Simulation summary

With HSE06, as a correction to r2SCAN+rVV10, we obtain for the (010) surface of In(SeO4)(OH) in P212121 an ionisation energy by HSE06 of 9.44 eV and an electron affinity by HSE06 at the most stable face of 4.79 eV.
Calculations on Ta8Ni3Al13 in R-3m with r²SCAN yield a root-mean-square Fermi velocity of 3.60 10⁵ m/s, a plasma frequency along a of 2.38 eV, a plasma frequency along b of 2.38 eV and a plasma frequency along c of 2.46 eV.
Calculations on Co2Ni2Pt5 in I4/mmm with r²SCAN yield a magnetic moment of 0.9 μB/atom.
Calculations on PbMg3O2(BO3)2 in P21/c (no spin) with r2SCAN+rVV10 yield a theoretical least direct gap of 2.04 eV.